Zn on Zr's site in amorphous ZrB2, mean over sites | r2SCAN (remark: not checked against measurements; a learned potential made the glass; some hops differ from the host atom's; sites were chosen for an easy hop of the host's atom) | binding energy to a neighboring Zr vacancy (positive = attractive): 0.32 eV
Pt_Zr in a-Ru50Zr50, mean across local environments, one per site | r2SCAN (remark: not checked against measurements; a learned potential made the glass; only 1 site gave a value; sites were chosen for an easy hop of the host's atom) | binding energy to a neighboring Zr vacancy (positive = attractive): 0.02 eV